Task: estimate the DFT-HSE06 result for Cd2BeS2Te (P3m1).
Answer: calculated band gap 0.81 eV

Task: estimate the HISS result for monoclinic RbKTl₂Ag₄Te₄ (C2/m, #12).
Answer: volume 32.1 Å³/atom

Q: What does DFT-PBEsol give for orthorhombic Si₂CGe (Fmm2, #42) (-0.8% uniaxial strain along [001])?
A: The density of states within about 0.2 eV of the Fermi level is 0.070 states/eV per atom, the energy relative to the unstrained cell is 0.515 meV/atom and the uniaxial stress, positive in tension is -1.289 GPa.

Task: estimate the r2SCAN+SOC result for Ti3Te2Se (R32).
Answer: volume 19.9 Å³/atom

Task: estimate the DFT-HSE06 result for orthorhombic Cs₄H₃Br (Pmmm, #47).
Answer: calculated band gap 3.51 eV

Task: estimate the HISS result for orthorhombic Mo-Pt compound Mo₅Pt (Cmmm, #65).
Answer: calculated band gap 0.00 eV

Q: What does PET-MAD-S 1.6 (machine-learned potential) give for hexagonal strontium palladium silicide SrPdSi (P6₃/mmc, #194)?
A: The bulk modulus is 77 GPa.

Q: What does SevenNet-0 (machine-learned potential) give for MgLaSn (P63/mmc)?
A: The bulk modulus is 46 GPa.

Q: What does PET-OMat-S (machine-learned potential) give for orthorhombic nickel iron antimonide Ni₆FeSb (Cmmm, #65) (remark: without LO-TO splitting)?
A: The top optical phonon is 282 cm-1.

Task: estimate the r2SCAN50+SOC result for BaAsPN4 (Cc).
Answer: calculated smallest direct gap 7.082 eV

Task: estimate the DFT-HSE06 result for trigonal sodium lithium rhodium hydride Na₂LiRhH₆ (P3̄m1, #164) (+1.6% biaxial strain in the (0001) plane, other dimensions held).
Answer: calculated band gap 4.07 eV

Task: estimate the DFT-PBEsol result for half-Heusler ZrRhBi (+2% biaxial strain in the (001) plane, other dimensions held).
Answer: energy relative to the unstrained cell 15.80 meV/atom and mean in-plane stress, positive in tension 5.627 GPa